Calculated properties

zinc oxide, (Hᵢ–Va(Zn)) defect complex, charge -1, Cs symmetry, local vibrational mode: the highest of 5 found about its light atoms, mainly a stretch of O-H
functional: r2SCAN
remark: further local modes may be missing
share of the mode's kinetic energy (on the defect's H): 0.94
share of the mode's kinetic energy (on an O 0.98 Å from the defect's H): 0.06
angle of the motion from the c axis (for the defect's H): 71 degrees

gas-phase dissociation tBuF⁺ → tBu + F⁺, parent molecule: tert-butyl fluoride
functional: ωB97M-V//ωB97X-D3(BJ)
remark: not checked against measurements
dissociation energy at 0 K: 12.03 eV

α-alumina (#167), (Va(O)–Mg(Al)) defect complex, charge +1, atom: Al with 5 O at 1.78 to 1.94 Å, 2.2 Å from the defect
functional: HSE06 ΔSCF on r²SCAN geometries
remark: such values missed their lab check, which had only other elements
core-level Al 2p binding-energy shift (relative to the perfect crystal): 0.76 eV

4H-silicon carbide, Va(Si), Si(h) site, total magnetization 2 μ_B (q = 0) and 3 μ_B (q = -1), metastable structure at q = 0
functional: HISS
remark: may be a broken-symmetry spin state; this method missed its lab check
transition level above valence band (0/-1): 1.73 eV
transition level below conduction band (0/-1): 1.95 eV